First-principles data

aqueous [Zn(S2O3)(H2O)5], octahedral, singlet, ligand bound by 1 S; ligand, in any protonation state: thiosulfate
functional: B3LYP-D4/C-PCM with no outer waters
Zn–S bond distance to the ligand: 2.415 Å
length of the shortest Zn–OH₂ bond: 2.146 Å
maximum Zn–O(water) bond length: 2.188 Å